Simulation summary

According to r²SCAN, the barium palladium boride BaPd$_{12}$B$_{6}$ (R$\bar{3}$m, no. 166) has an electrons per atom (filled shells, Ba 5p) of 6.0, a band centre from the Fermi level (filled shells, Ba 5p) of -13.55 eV, an electrons per atom (filled shells, Pd 4d) of 9.2, a band centre from the Fermi level (filled shells, Pd 4d) of -3.65 eV, an electrons per atom (filled shells, B 2p) of 2.3 and a band centre from the Fermi level (filled shells, B 2p) of -4.44 eV.

At the r²SCAN level, intermetallic CeZn$_{2}$Ga$_{2}$ (I4/mmm, no. 139) shows an electrons per atom (filled shells, Ga 4s) of 1.3, a band centre from the Fermi level (filled shells, Ga 4s) of -6.40 eV, an electrons per atom (filled shells, Ga 4p) of 2.6 and a band centre from the Fermi level (filled shells, Ga 4p) of -3.05 eV.

At the r2SCAN+rVV10 level, CuC10O2N2H8S2 (P-1) shows an electrons per atom (filled shells, C 2p) of 2.6, a band centre from the valence band top (filled shells, C 2p) of -5.71 eV, an electrons per atom (filled shells, O 2p) of 4.6, a band centre from the valence band top (filled shells, O 2p) of -4.23 eV, an electrons per atom (filled shells, S 3p) of 4.4 and a band centre from the valence band top (filled shells, S 3p) of -2.66 eV.

According to r²SCAN, Zr6ZnGa2 (P-62m) has an electrons per atom (filled shells, Zr 4d) of 3.1, a band centre from the Fermi level (filled shells, Zr 4d) of -1.21 eV, an electrons per atom (filled shells, Zn 3d) of 9.9, a band centre from the Fermi level (filled shells, Zn 3d) of -7.13 eV, an electrons per atom (filled shells, Ga 4s) of 1.2 and a band centre from the Fermi level (filled shells, Ga 4s) of -6.32 eV.

At the r2SCAN+rVV10 level, the sodium erbium yttrium telluride Na$_{2}$ErYTe$_{4}$ (P2/m, no. 10) shows an electrons per atom (filled shells, Er 5d) of 1.9, an electrons per atom (filled shells, Y 4d) of 1.8, an electrons per atom (filled shells, Te 5s) of 1.7, a band centre from the valence band top (filled shells, Te 5s) of -10.33 eV, an electrons per atom (filled shells, Te 5p) of 4.8 and a band centre from the valence band top (filled shells, Te 5p) of -1.89 eV.

According to r²SCAN, intermetallic La$_{2}$Cu$_{2}$Al$_{3}$ (C2/m, no. 12) has an electrons per atom (filled shells, La 5d) of 2.3, a band centre from the Fermi level (filled shells, La 5d) of -1.70 eV, an electrons per atom (filled shells, La 4f) of 0.1, a band centre from the Fermi level (filled shells, La 4f) of -1.44 eV, an electrons per atom (filled shells, Cu 3d) of 9.7 and a band centre from the Fermi level (filled shells, Cu 3d) of -3.58 eV.

According to r²SCAN, intermetallic Sr$_{2}$Au$_{6}$Zn$_{3}$ (R$\bar{3}$c, no. 167) has an electrons per atom (filled shells, Au 5d) of 9.8, a band centre from the Fermi level (filled shells, Au 5d) of -4.71 eV, an electrons per atom (filled shells, Zn 3d) of 10 and a band centre from the Fermi level (filled shells, Zn 3d) of -7.71 eV.

According to r²SCAN, cubic triniobium tin has an electrons per atom (filled shells, Nb 4d) of 4.3, a band centre from the Fermi level (filled shells, Nb 4d) of -1.74 eV, an electrons per atom (filled shells, Sn 5s) of 1.2, a band centre from the Fermi level (filled shells, Sn 5s) of -8.28 eV, an electrons per atom (filled shells, Sn 5p) of 2.8 and a band centre from the Fermi level (filled shells, Sn 5p) of -3.14 eV.